A sheet of FeGa2S4 in P-3m1 (1 layer) was studied in rev-vdW-DF2, where its cleavage energy Ecl equals 0.3 J/m².
Within rev-vdW-DF2, a two-dimensional crystal of MoSeTe in P6_3mc, #186 (number of layers: 3) is found to have a cleavage energy Ecl of 0.5 J/m².
A sheet of beta-MgCl2 in P-3m1 (1 layer) was studied in PBE+D3, where its cleavage energy Ecl equals 0.2 J/m².
Within r2SCAN+D3(BJ), a two-dimensional crystal of HfZrSe2Te2 in P2/m, #10 (layer number N = 1) is found to have a cleavage energy Ecl of 0.3 J/m².